Task: estimate the HSE06 result for La2PdPtBi2 [R3m, rhombohedral].
Answer: magnetic moment per atom 0.00 μ_B/atom

Task: estimate the r2SCAN result for SnWO4 (tin tungstate) [Cmc21, orthorhombic].
Answer: magnetic moment per atom 0.00 μ_B/atom

Task: estimate the PBE result for YCCl [C2/m].
Answer: magnetic moment per atom 0.00 μ_B/atom

Q: What does r2SCAN give for Sr2BeMnN4 [Cmc21, orthorhombic]?
A: The magnetic moment per atom is 0.00 μ_B/atom.